Simulation summary

Crystal, Space group, System, Method, Lowest q = 0 optical phonon frequency ν_opt (minus sign if imaginary) [cm-1]
Co3PtN, "Pm-3m, No. 221", +2% (001) biaxial strain, HSE, 135.7